{"formula": "otherwise H-passivated Si(110) surface", "case": "reaction PH3(g) → PH2* + H* (dissociative adsorption) at two top atoms that surface each other across a trough (bare Si and bare Si), 1.25 nm² supercell", "xc": "r²SCAN+rVV10", "ZPE shift of the initial-state adsorption energy (before reaction) [eV]": 0.09, "change in the product's energy relative to the separated reactants on including ZPE [eV]": 0.06}